PET-OMat-S (machine-learned potential) predicts that orthorhombic InCuHfSe3 [Cmcm, #63] (remark: without LO-TO splitting) has a highest phonon wavenumber at q = 0 (without LO–TO splitting) of 205 cm-1.
SevenNet-0 (machine-learned potential) gives rhombohedral NaRhF6 [R-3, #148] (-0.8% (0001) biaxial strain) (remark: doubtful: it relaxed to a cell whose proportions differ from the given one's by over 8%; without LO-TO splitting) a highest phonon wavenumber at q = 0 (without LO–TO splitting) of 600 cm-1.
DFT (PBEsol) predicts that tetragonal AlB4N5 [I-4, #82] (under 2 GPa pressure) (remark: without LO-TO splitting) has a highest phonon wavenumber at q = 0 (without LO–TO splitting) of 1040 cm-1.
r2SCAN meta-GGA gives Sr2GaTaO6 [I4/m] (remark: without LO-TO splitting) a highest phonon wavenumber at q = 0 (without LO–TO splitting) of 855 cm-1.